Calculated properties

Calculations on LaRhPt (Imma) with r²SCAN yield an electron-phonon coupling constant λ of 0.499 and an electrons' mean free path at 300 K of 3.620 nm.
Calculations on MoAlSi (P3₂12) with GGA-PBEsol yield a volume of 14.1 Å³ per atom.
Calculations on NbGe2 (I4/mmm) with optB88-vdW yield a theoretical band gap of 0.00 eV. When NbGe2 (CrSi2 type, P6222) is measured, the band gap is 0 eV (metallic, no gap).
With r²SCAN, we obtain for Sn₂Ge₂RuP₄ (P1) a volume of 20.1 Å³ per atom.
Calculations on Na₂CdSiSe₄ (I4̄2m) with r²SCAN+D3(BJ) yield a formation energy of -0.94 eV per atom.
Calculations on ScZrCu₂Ga₂ (P6̄m2) with GGA-PBEsol yield a resistivity times mean free path, ρλ (in the basal plane) of 18.91 10⁻¹⁶ Ω m², a resistivity times mean free path, ρλ (along c) of 8.804 10⁻¹⁶ Ω m², a Poisson's ratio (Hill average) of 0.266, a longitudinal speed of sound in a polycrystal of 5.354 km/s, a transverse speed of sound in a polycrystal of 3.022 km/s and an elastic Debye temperature of 396.3 K.
With PET-MAD-S 1.6 (machine-learned potential), we obtain for YHf2N3 (I4/mmm) a lowest optical phonon at the zone centre (negative if imaginary) of 120.5 cm⁻¹.
Calculations on SrCaNb₂N₂O₄ (I4mm) with AM05 yield a volume of 13.7 Å³ per atom.
With WC, we obtain for Ir₄SbAs₃Se₄ (R3) a hole mass (harmonic mean over directions) of 0.458 m_e.
With DFT-LDA, we obtain for KPtO₆I (P312) an elastic Debye temperature of 308.4 K.
With mBEEF, we obtain for Co2RuSi2 (I4/mmm) a theoretical band gap of 0.00 eV.
Calculations on ZrAg₅ (Cmmm) with r²SCAN+rVV10 yield a density of states within about 0.2 eV of the Fermi level of 0.657 states/eV per atom.